{"formula": "YS2", "sg": "C2/m", "case": "at the lattice parameters of LuS2", "xc": "HSE06", "mean distance to the nearest neighbour [Å]": 2.481, "mean distance from the Y site to its 7 nearest neighbours [Å]": 2.756}